Calculated properties

According to r²SCAN, sodium incorporated on the magnesium sublattice (Na_Mg) (site 1 of 3) in ordered Mg0.75Zn0.25O (#8) (1 in 12) has a net spin moment of the cell of 1 μB and a largest spin moment on one atom of 0.260 μB.

According to r²SCAN, chlorine incorporated on the fluorine sublattice (Cl_F) in MgTl2MnF6 (#225) (1 in 18) has a substitution energy of 2.65 eV.

According to HSE06, the (11-20) LaTlSSe surface (#160) (8.6 Å film) has a calculated band gap of 2.69 eV.

According to r²SCAN+rVV10, hafnium incorporated on the molybdenum sublattice (Hf_Mo) in α-molybdenum ditelluride (1 in 8) has a substitution energy of -0.68 eV.

According to HSEsol, the (110) surface of Tl2WCl4Br2 (C2/m) (11.4 Å film) (remark: doubtful) has a calculated smallest direct gap of 0.564 eV.

At the PET-OMat-S+D3(BJ) (machine-learned potential) level, silicon incorporated on the cadmium sublattice (Si_Cd) in zinc-blende cadmium sulfide (#216) (1 in 16) shows a substitution energy of 2.14 eV.

At the r²SCAN level, palladium incorporated on the platinum sublattice (Pd_Pt) in PtNi3GeSi3 (#146) (1 in 4) shows a lattice constant a of 6.483 Å, a lattice constant c of 8.174 Å, a mean distance from the doped site to its 13 nearest neighbours of 2.671 Å and a change in volume per atom of -0.178 %.

At the PBEsol level, Hf2CoCu (#123) (remark: doubtful: the cells may be in different spin or electronic states, so their differences needn't come from the stated change) shows a density of states within about 0.4 eV of the Fermi level of 0.932 states/eV per atom.

According to HSE06, the (11-20) surface of AuCu5Sn6 (R-3) (7.2 Å film) has a calculated band gap of 0.00 eV.

According to PBEsol, Co2AuCuSn4 (#164) (remark: without LO-TO splitting) has a highest zone-center phonon of 245 cm-1.

At the SevenNet-l3i5 (machine-learned potential) level, AgGaSO (#24) shows a highest zone-centre vibration of the computed cell of 617.6 cm⁻¹ and an energy of mixing from AgGaS2 and AgGaO2 in the I-42d structure of 27.51 meV/atom.

According to r²SCAN, iridium incorporated on the platinum sublattice (Ir_Pt) (next to 3 Hf, 1 In and 8 Pt) in HfPt4In (#11) (1 in 16) has a lattice constant a of 3.999 Å, a lattice constant b of 5.584 Å, a lattice constant c of 9.643 Å, a mean distance from the doped site to its 12 nearest neighbours of 2.814 Å and a change in volume per atom of -0.250 %.

At the vdW-DF2 level, a (110) film of AuAg8 (about 12 Å thick ({100} on the underlying cubic axes)) shows a work function of 4.72 eV.

According to PET-OMat-S (machine-learned potential), Cu substituting for Ag in Y2AgSn (P4/mmm) (1 in 8) has a substitution energy of 0.42 eV.

According to LDA, the (11-20) SrPdP surface (#187) (8.2 Å film) has a calculated band gap of 0.00 eV.

At the HISS level, Y2BiO2 (#139) shows a density of states within about 0.4 eV of the Fermi level of 0.104 states/eV per atom.

According to r²SCAN, the (11-20) zeta-V4C3 surface (5.8 Å film) has a work function of 3.88 eV.

At the HISS level, the (001) scandium(III) telluride surface (#70) (18.2 Å film) shows a calculated band gap of 1.25 eV.

At the TPSS level, a neutral missing indium atom (v_In) (site 3 of 3) in In5GaP6 (#21) (24-atom cell) shows a calculated widest gap near the Fermi level of 0.748 eV and a calculated gap between filled and empty levels of 0.000 eV.

According to r²SCAN, the (11-20) V4AuCuC2 surface (#187) (4.3 Å film) has a mean distance to the nearest neighbour of 2.105 Å, a distance between the film's outermost nuclei of 3.036 Å and a shortest distance between two atoms of 1.946 Å.

At the HSE06 level, the (110) Hf5Zn3 surface (#123) (9.0 Å film) shows a calculated band gap of 0.00 eV.

According to r²SCAN, selenium incorporated on the tellurium sublattice (Se_Te) (site 3 of 3) in La6GeTe5 (#12) (1 in 15) has a density of states within about 0.4 eV of the Fermi level of 0.546 states/eV per atom.

According to r²SCAN, the (110) Bi3Sb2Te2 surface (#12) (8.5 Å film) has a work function of 4.68 eV.

According to MACE-MPA-0 (machine-learned potential), Pd6Au5Al (#71) (remark: without LO-TO splitting) has a highest zone-center phonon of 224 cm-1.

According to MACE-MPA-0 (machine-learned potential), ordered ZnSi0.75Ge0.25O3 (#2) has a volume of 8.9 Å³/atom.

At the r²SCAN level, the (100) Pb2HgS3 surface (#12) (18.0 Å film) shows a calculated band gap of 0.82 eV.

At the PET-OMat-S (machine-learned potential) level, Al2Mo3W2 (R-3m) shows a volume of 15.7 Å³/atom.

At the optB88-vdW level, Zn substituting for Ge in V6IrGe (Pm-3) (1 in 4) (remark: doubtful: it includes the strain energy of another functional's geometry) shows a substitution energy of 0.95 eV.

At the PBEsol level, a neutral missing rhodium atom (v_Rh) in Rh3Cu5 (#166) (32-atom cell) shows a density of states within about 0.4 eV of the Fermi level of 0.870 states/eV per atom.

According to PET-OMat-S+D3(BJ) (machine-learned potential), ordered Ge0.75Si0.25 (#11) has a formation energy of 0.02 eV/atom.

According to PBEsol+DMFT, the (001) surface of MnGeO3 (C2/c) (10.3 Å film) (remark: not the ground state) has a largest lasting moment of a d shell in the paramagnet of 4.878 μB and a largest instantaneous moment of a d shell of 4.891 μB.

According to r²SCAN, a neutral missing lithium atom (v_Li) in Li2CdGe (#225) (32-atom cell) has a mean outward shift of the defect site's first shell of neighbours of -0.229 Å and a largest shift of a host atom of 0.445 Å.